Simulation summary

silicon–germanium containing 45% germanium and 10^15.1 gallium atoms/cm³, annealed at 675 °C following growth at 700 °C in a hydrogen ambient of 10^−2 bar by VASP (PBEsol with hybrid band edges) => log10 of the holes per cm³ 15.10, log10 of the solubility per cm³ 19.79
Al-doped 4H-SiC (N_Al = 10^20.35 cm⁻³, T_growth = 2200 °C, anion share = 1) by HSE06 defect energies in mass action => log10 of the holes per cm³ 19.46, log10 of the solubility per cm³ 20.30, supersaturation 0.0485 eV